Crystal & Space group & System & Method & Remark & Result \\
\hline
Cs₂GeAs₂ & Ibam, #72 & Ba atom occupying a Cs lattice site, 12.5% Ba doping & mBEEF & doubtful: the cells may be in different spin or electronic states, so their differences needn't come from the stated change & calculated max. energy gap near EF 0.845 eV \\
GaBNP & C2/m, #12 & nanosheet, 5 ML & MS1 & - & electron affinity 3.77 eV \\